We ran HISS on stannite Cu2ZnGeS4 (uniaxial [001] strain of +2.4%, laterally clamped) and found that its lowest optical phonon at the zone centre (negative if imaginary) is 86.55 cm⁻¹.